First-principles data

[r2SCAN meta-GGA] orthorhombic CaYRh₂Zn(011) surface (space group No. 44), terminated by half a plane of Zn over Rh and Ca: work function = 3.46 eV
[r2SCAN with HSE06 band edges] orthorhombic Be₂PN₃ (space group No. 36), point defect Beᵢ: unpaired-spin count for q = +2 = 0.00, unpaired-spin count for q = 0 = 0.00, unpaired-spin count for q = -1 = 1
[r2SCAN meta-GGA] tetragonal Ti₄NbC₄(110) surface (space group No. 87), terminated by TiC over C: work function = 3.90 eV
[r2SCAN meta-GGA] hexagonal MoRu₇ (space group No. 187), isolated Ni solute atom (remark: it replaces Ru; with a chemical potential of -0.02 eV for the replaced atom): impurity solution energy relative to its pure element = 0.20 eV
[r2SCAN+rVV10 with HSE06 band edges] tetragonal SrCa₂BiN (space group No. 123), point defect C_N: (0/-) level relative to the valence band maximum = 0.82 eV, (0/-) level's depth below the conduction band minimum = 0.01 eV
[r2SCAN with HSE06 band edges] paratellurite (tellurium(IV) oxide), point defect Oᵢ, in the growth regime where the defect forms most readily (remark: further charges may be stable): formation energy with the Fermi level at midgap = 1.48 eV
[r2SCAN with HSE06 band edges] monoclinic Cu₂ZnSiTeS₃ (space group No. 8), point defect V_Cu, in the growth regime where the defect forms most readily: ΔE_f(q = 0) with the Fermi energy at the VBM = 0.71 eV, ΔE_f(q = -1) with the Fermi energy at the VBM = 0.82 eV
[DD-RSH-CAM] ceria (ceric oxide) (space group No. 225), point defect Crᵢ: (5+/4+) level relative to the valence band maximum = 0.25 eV, (5+/4+) level's depth below the conduction band minimum = 4.69 eV, (4+/3+) level relative to the valence band maximum = 1.36 eV, (4+/3+) level's depth below the conduction band minimum = 3.59 eV, (3+/2+) level relative to the valence band maximum = 4.26 eV, (3+/2+) level's depth below the conduction band minimum = 0.69 eV
[r2SCAN+rVV10 with HSE06 band edges] Rb2(OH)Br (space group P21/m), interstitial H: ZPL (h⁺ capture at q = 0) = 3.49 eV, Franck–Condon relaxation energy on hole trapping by the 0 charge state = 3.09 eV, mean energy of the phonons coupled to hole capture by a centre of charge 0 = 157 meV, classical barrier ΔE_b for non-radiative hole capture in the 0 charge state = 0.01 eV
[r2SCAN meta-GGA] monoclinic Ta₂O₅ (ditantalum pentoxide) (space group No. 12), (311) surface, terminated by half a plane of O over Ta, half a plane of O and O: out-of-plane displacement of outer oxygen atoms (positive away from the slab centre) = 0.20 Å
[r2SCAN with HSE06 band edges] Mg3ZnS4 (space group P-43m), interstitial Mg (remark: further charges may be stable): (2+/0) level relative to the valence band maximum = 3.29 eV, (2+/0) level's depth below the conduction band minimum = 0.81 eV
[r2SCAN+rVV10 with HSE06 band edges] CdZnSe2 (space group P-4m2), Cd vacancy (remark: further charges may be stable): (-/2-) level relative to the valence band maximum = 0.88 eV, (-/2-) level's depth below the conduction band minimum = 0.97 eV